DFT results

Fm-3m MgO(100) on P-3m1 CaMg2Sb2(10-11) was studied in r²SCAN+rVV10, where its interface separation energy equals 0.491 J/m², its shortest distance across the interface equals 2.01 Å and its interface dipole equals -0.469 eV.
Within r²SCAN+rVV10 with HSE06 band edges, the RuSb₂(110) (Pnnm)/CaF₂(110) (Fm3̄m) interface, lattice match 3 is found to have a valence band lineup (RuSb₂ measured from CaF₂) of 4.92 eV and a conduction band lineup (RuSb₂ measured from CaF₂) of -4.05 eV.
Within r²SCAN+rVV10, La3MgBi5 (P63/mcm) is found to have a formation energy per atom of -0.90 eV per atom.
Within r²SCAN+rVV10, monoclinic Pa₂VS₆ (C2/m, monoclinic) is found to have a formation energy per atom of -1.70 eV per atom.